DFT results

Crystal  Symmetry  Functional  Result
TlAgIrF6  C2  r²SCAN  magnetic moment at the Ir site 0.50 μ_B
double perovskite Ba2CaOsO6  -  r²SCAN  magnetic moment at the Os site 0.90 μ_B; magnetic moment at the O site 0.07 μ_B
CrV16O41  Pmm2  r²SCAN+U+rVV10  magnetic moment at the Cr site 1.03 μ_B
EuThGe2O7  C2  r²SCAN  magnetic moment at the Eu site 6.70 μ_B